Simulation summary

r2SCAN predicts that HgGa2SeS3 (P1) has a Hg 5d orbital occupancy per atom of 9.9, a normalized first moment of the occupied Hg 5d projected density of states about the VBM of -6.08 eV, a Ga 4s orbital occupancy per atom of 1.0, a normalized first moment of the occupied Ga 4s projected density of states about the VBM of -7.31 eV, a Ga 4p orbital occupancy per atom of 1.7 and a Se 4p orbital occupancy per atom of 4.5. r2SCAN gives La3Co3Ga (Cmcm) a Ga 4s orbital occupancy per atom of 1.2, a centre of gravity of the occupied Ga 4s states with respect to the Fermi energy of -6.68 eV, a Ga 4p orbital occupancy per atom of 2.4 and a centre of gravity of the occupied Ga 4p states with respect to the Fermi energy of -2.29 eV. r2SCAN+rVV10 predicts that C4H6O4 (No. 14) has a C 2p orbital occupancy per atom of 2.5, a normalized first moment of the occupied C 2p projected density of states about the VBM of -4.46 eV, a H 1s orbital occupancy per atom of 0.6, a normalized first moment of the occupied H 1s projected density of states about the VBM of -4.92 eV, an O 2p orbital occupancy per atom of 4.7 and a normalized first moment of the occupied O 2p projected density of states about the VBM of -3.21 eV. r2SCAN predicts that Au3InSn2 (No. 139) has a Sn 5s orbital occupancy per atom of 1.7, a centre of gravity of the occupied Sn 5s states with respect to the Fermi energy of -7.01 eV, a Sn 5p orbital occupancy per atom of 2.5 and a centre of gravity of the occupied Sn 5p states with respect to the Fermi energy of -3.49 eV. r2SCAN gives Heusler Ir2MnGa a Ga 4p orbital occupancy per atom of 2.4 and a centre of gravity of the occupied Ga 4p states with respect to the Fermi energy of -4.77 eV. r2SCAN predicts that V3AsTe3 (No. 176) has a V 3d orbital occupancy per atom of 3.9, a normalized first moment of the occupied V 3d projected density of states about the VBM of -1.72 eV, an As 4s orbital occupancy per atom of 1.6, a normalized first moment of the occupied As 4s projected density of states about the VBM of -11.33 eV, an As 4p orbital occupancy per atom of 3.9 and a normalized first moment of the occupied As 4p projected density of states about the VBM of -3.46 eV. r2SCAN gives Fr2NaAlH6 (No. 225) an Al 3p orbital occupancy per atom of 2.1, a normalized first moment of the occupied Al 3p projected density of states about the VBM of -2.14 eV, a H 1s orbital occupancy per atom of 1.4 and a normalized first moment of the occupied H 1s projected density of states about the VBM of -1.45 eV. r2SCAN gives La2Ir4CuSi3 (No. 115) a Cu 3d orbital occupancy per atom of 9.7, a centre of gravity of the occupied Cu 3d states with respect to the Fermi energy of -3.06 eV, a Si 3p orbital occupancy per atom of 2.8 and a centre of gravity of the occupied Si 3p states with respect to the Fermi energy of -4.20 eV. r2SCAN+rVV10 predicts that Y4AuTe3 (No. 65) has a Te 5p orbital occupancy per atom of 4.6 and a centre of gravity of the occupied Te 5p states with respect to the Fermi energy of -4.07 eV. r2SCAN predicts that CuMn2Se2S2 (No. 216) has a S 3p orbital occupancy per atom of 4.8 and a centre of gravity of the occupied S 3p states with respect to the Fermi energy of -3.73 eV. r2SCAN predicts that Li2BiInSe4 (No. 10) has a Se 4p orbital occupancy per atom of 4.8 and a normalized first moment of the occupied Se 4p projected density of states about the VBM of -2.15 eV. r2SCAN+U gives CsMnGa2(PO4)3·2H2O (No. 15) a Ga 4p orbital occupancy per atom of 0.8, a normalized first moment of the occupied Ga 4p projected density of states about the VBM of -6.29 eV, a H 1s orbital occupancy per atom of 0.4, a normalized first moment of the occupied H 1s projected density of states about the VBM of -7.98 eV, a P 3p orbital occupancy per atom of 1.1 and a normalized first moment of the occupied P 3p projected density of states about the VBM of -6.16 eV. r2SCAN gives Sc4PdAl12 (No. 229) a Sc 3d orbital occupancy per atom of 2.1, a centre of gravity of the occupied Sc 3d states with respect to the Fermi energy of -2.06 eV, a Pd 4d orbital occupancy per atom of 9.3, a centre of gravity of the occupied Pd 4d states with respect to the Fermi energy of -4.84 eV, an Al 3p orbital occupancy per atom of 2.2 and a centre of gravity of the occupied Al 3p states with respect to the Fermi energy of -3.66 eV. r2SCAN predicts that TiFeRhGe (F-43m) has a Ge 4s orbital occupancy per atom of 1.4, a centre of gravity of the occupied Ge 4s states with respect to the Fermi energy of -10.13 eV, a Ge 4p orbital occupancy per atom of 3.2 and a centre of gravity of the occupied Ge 4p states with respect to the Fermi energy of -4.41 eV. r2SCAN predicts that HgMn(SCN)4 (No. 82) has a N 2p orbital occupancy per atom of 3.8, a normalized first moment of the occupied N 2p projected density of states about the VBM of -4.00 eV, a S 3p orbital occupancy per atom of 4.3 and a normalized first moment of the occupied S 3p projected density of states about the VBM of -2.58 eV. r2SCAN+rVV10 gives La2ZnSe (No. 63) a Se 4p orbital occupancy per atom of 4.4 and a centre of gravity of the occupied Se 4p states with respect to the Fermi energy of -4.30 eV.